am-InGaZnO4, O atom (bonded to 2 In and 1 Ga at 1.87 to 2.20 Å), defect-free, quenched sample 8 | r²SCAN (remark: such values missed their lab check; a learned potential made the glass) | oxygen-17 quadrupolar coupling C_Q 4.04 MHz | asymmetry η_Q of the quadrupole coupling tensor 0.50